r2SCAN on HSE06 geometries predicts that Os on Ti's site in rutile TiO2 (P42/mnm) (charge +3, spin 1/2, about D2h symmetry, nucleus: O with 3 Ti at 1.91 to 1.97 Å, 5.45 Å from the atom with the most spin, mean of 4 alike) has a quadrupolar coupling constant χ of oxygen-17 of 1.32 MHz and a ∫(ρ↑ − ρ↓) dV over the atom's Voronoi cell of 0.001 electrons.
PBEsol on HSE06 geometries gives Ca on Hf's site next to S on O's site in monoclinic HfO2 (P21/c) (charge -1, spin 1/2, on the O site with 3 Hf at a mean 2.08 Å, about C1 symmetry, nucleus: O with 3 Hf at 2.08 to 2.15 Å, 2.57 Å from the atom with the most spin) (remark: this charge is never the stable one; the sign means little, as η is near 1) a quadrupolar coupling constant χ of oxygen-17 of -1.13 MHz.
HSE06 predicts that the Cr$_\text{Hf}$ defect in ordered Hf$_{0.5}$Zr$_{0.5}$O$_{2}$ (Pc, No. 7) (polar orthorhombic phase, Hf and Zr in alternate (001) planes, charge -2, spin 2, about C1 symmetry, nucleus: O with 2 Zr at 2.06 to 2.18 Å and 1 Hf at 2.11 Å, 2.5 Å from the atom with the most spin) (remark: the sign means little, as η is near 1) has a quadrupolar coupling constant χ of oxygen-17 of 1.51 MHz and a η$_{EFG}$ of 0.99.
PBEsol on HSE06 geometries gives Si$_\text{Zr}$-N$_\text{O}$ in monoclinic zirconium oxide (P2$_{1}$/c, No. 14) (charge +2, spin 1/2, on the O site with 3 Zr at a mean 2.09 Å, about C1 symmetry, nucleus: O with 3 Zr at 2.05 to 2.15 Å, 2.69 Å from the atom with the most spin) (remark: the sign means little, as η is near 1) a quadrupolar coupling constant χ of oxygen-17 of 0.70 MHz.
r2SCAN on HSE06 geometries predicts that Ni on La's site in hexagonal La2O3 (P-3m1) (charge +1, spin 2, about Cs symmetry, nucleus: O with 1 Ni at 1.86 Å and 3 La at 2.52 to 2.67 Å, 1.86 Å from the atom with the most spin, mean of 2 alike) (remark: a lower, rearranged state exists) has a quadrupolar coupling constant χ of oxygen-17 of -3.18 MHz and a ∫(ρ↑ − ρ↓) dV over the atom's Voronoi cell of 0.329 electrons.
r2SCAN on HSE06 geometries gives the Cu$_\text{Ge}$ defect in tetragonal germanium oxide (charge 0, spin 3/2, about Cs symmetry, nucleus: O with 2 Ge at 1.84 to 1.86 Å and 1 Cu at 1.93 Å, 1.93 Å from the atom with the most spin) a quadrupolar coupling constant χ of oxygen-17 of 7.74 MHz and a ∫(ρ↑ − ρ↓) dV over the atom's Voronoi cell of 0.165 electrons.
r2SCAN on HSE06 geometries gives Re on Si's site in alpha-quartz SiO2 (P3221) (charge +1, spin 1, about C2 symmetry, nucleus: O with 2 Si at 1.60 to 1.62 Å, 4.14 Å from the atom with the most spin, mean of 2 alike) a quadrupolar coupling constant χ of oxygen-17 of -4.96 MHz and a ∫(ρ↑ − ρ↓) dV over the atom's Voronoi cell of 0.002 electrons.
r2SCAN on HSE06 geometries gives Li$_\text{i}$-Ag$_\text{Zn}$ in zinc monoxide (ZnO) (charge +1, spin 1/2, about Cs symmetry, nucleus: O with 3 Zn at 1.96 to 2.03 Å and 1 Ag at 2.04 Å, 2.04 Å from the atom with the most spin) a quadrupolar coupling constant χ of oxygen-17 of -1.80 MHz and a ∫(ρ↑ − ρ↓) dV over the atom's Voronoi cell of 0.148 electrons.